| formula | symmetry | functional | remark | formation energy per atom [eV atom⁻¹] |
|---|---|---|---|---|
| cubic TiRuRhSn intermetallic | No. 216 | RPA@r2SCAN | - | -0.65 |
| trigonal Hf2S2SeTe | No. 156 | BEEF-vdW | - | -1.33 |
| monoclinic AgCuGa2Se2Te2 | No. 5 | HSE06 hybrid DFT | - | -0.49 |
| rhombohedral Pt2Cu3 intermetallic | No. 166 | MS1 | doubtful: it includes the strain energy of another functional's geometry | -0.14 |